DFT results

dielectric-dependent PBE0 predicts that amorphous Ti0.7Y0.3O1.85 on GaN (remark: a learned potential made the glass) has a theoretical dielectric film band gap (E<sub>g</sub>) of 4.904 eV.
dielectric-dependent PBE0 predicts that the amorphous Zr<sub>0.8</sub>Al<sub>0.2</sub>O<sub>1.38</sub>N<sub>0.35</sub>/GaN interface (remark: a learned potential made the glass) has a theoretical dielectric film band gap (E<sub>g</sub>) of 4.418 eV.
dielectric-dependent PBE0 predicts that the amorphous Ta<sub>0.9</sub>Al<sub>0.1</sub>O<sub>2.4</sub>/GaAs interface (remark: a learned potential made the glass; this method failed its lab check) has a theoretical dielectric film band gap (E<sub>g</sub>) of 5.747 eV.
dielectric-dependent PBE0 predicts that the amorphous Mg<sub>0.6</sub>La<sub>0.4</sub>O<sub>1.2</sub>/GaN interface (remark: a learned potential made the glass) has a theoretical dielectric film band gap (E<sub>g</sub>) of 5.392 eV.
dielectric-dependent PBE0 predicts that the amorphous Ta<sub>2</sub>Zr<sub>2</sub>O<sub>9</sub>/Ge interface (remark: a learned potential made the glass; this method failed its lab check) has a theoretical dielectric film band gap (E<sub>g</sub>) of 5.551 eV.
dielectric-dependent PBE0 predicts that the amorphous La<sub>0.9</sub>Sc<sub>0.1</sub>O<sub>1.5</sub>/Ga<sub>2</sub>AsP interface (remark: a learned potential made the glass; this method failed its lab check) has a theoretical dielectric film band gap (E<sub>g</sub>) of 4.992 eV.
dielectric-dependent PBE0 gives the amorphous SiO<sub>2</sub>/Ge<sub>7</sub>Sn interface (remark: a learned potential made the glass; this method failed its lab check) a theoretical dielectric film band gap (E<sub>g</sub>) of 9.830 eV.
dielectric-dependent PBE0 predicts that the amorphous Ga<sub>2</sub>Mg<sub>2</sub>O<sub>5</sub>/GaN interface (remark: a learned potential made the glass) has a theoretical dielectric film band gap (E<sub>g</sub>) of 5.154 eV.
dielectric-dependent PBE0 gives the amorphous Al<sub>0.5</sub>Hf<sub>0.5</sub>O<sub>1.27</sub>N<sub>0.32</sub>/InSb interface (remark: a learned potential made the glass; this method failed its lab check) a theoretical dielectric film band gap (E<sub>g</sub>) of 5.511 eV.
dielectric-dependent PBE0 predicts that the amorphous Hf<sub>0.8</sub>Sr<sub>0.2</sub>O<sub>1.54</sub>N<sub>0.17</sub>/GaN interface (remark: a learned potential made the glass) has a theoretical dielectric film band gap (E<sub>g</sub>) of 5.317 eV.
dielectric-dependent PBE0 predicts that the amorphous Y<sub>0.6</sub>Al<sub>0.4</sub>O<sub>1.5</sub>/4H-SiC interface (remark: a learned potential made the glass) has a theoretical dielectric film band gap (E<sub>g</sub>) of 6.205 eV.
dielectric-dependent PBE0 gives the amorphous Sr<sub>0.5</sub>Ti<sub>0.5</sub>O<sub>0.91</sub>N<sub>0.39</sub>/GaN interface (remark: a learned potential made the glass) a theoretical dielectric film band gap (E<sub>g</sub>) of 4.151 eV.
dielectric-dependent PBE0 gives the amorphous Ta<sub>0.8</sub>Ga<sub>0.2</sub>O<sub>2.3</sub>/4H-SiC interface (remark: a learned potential made the glass) a theoretical dielectric film band gap (E<sub>g</sub>) of 5.778 eV.
dielectric-dependent PBE0 predicts that amorphous Al0.8La0.2O1.5 on 4H-SiC (remark: a learned potential made the glass) has a theoretical dielectric film band gap (E<sub>g</sub>) of 6.725 eV.
dielectric-dependent PBE0 gives the amorphous La<sub>0.7</sub>Ga<sub>0.3</sub>O<sub>1.5</sub>/GaAs interface (remark: a learned potential made the glass; this method failed its lab check) a theoretical dielectric film band gap (E<sub>g</sub>) of 5.306 eV.
dielectric-dependent PBE0 predicts that the amorphous Hf<sub>0.6</sub>In<sub>0.4</sub>O<sub>1.8</sub>/GaN interface (remark: a learned potential made the glass) has a theoretical dielectric film band gap (E<sub>g</sub>) of 4.527 eV.